With DD-RSH-CAM, we obtain for a Ba-on-Zn substitution in ordered Mg0.5Zn0.5O (No. 26) (ordered alloy) a free-to-bound emission linewidth at 300 K (electron capture in charge state +1) of 0.67 eV.
With HSE06 hybrid DFT, we obtain for a Sr-on-Al substitution in ordered Ga0.875Al0.125As (No. 216) (ordered alloy) (remark: may be too deep; not checked against measurements) a free-to-bound emission linewidth at 300 K (electron capture in charge state 0) of 0.26 eV.
With DD-RSH-CAM, we obtain for Ce on Ga's site in GaAl7N8 (Cm) (an ordered alloy) (remark: not checked against measurements) a PL FWHM (300 K, hole capture, initial charge 0) of 0.65 eV.